## Ag2InGaSe2Te2 in C2, No. 5
DFT-r2SCAN results
min. optical phonon freq. at Γ (imag. as negative): 23.08 cm⁻¹